Calculated properties

Formula, Symmetry, Case, Functional, Result
titanium (Ti), -, "film, in (10-10) orientation,, about 14 Å thick", PBE, DOS within ~0.2 eV of E_F 1.215 states/eV per atom
AlCu, P-6m2, -, revPBE, DOS within ~0.2 eV of E_F 0.241 states/eV per atom; Fermi-surface average of v_F 8.226 10⁵ m/s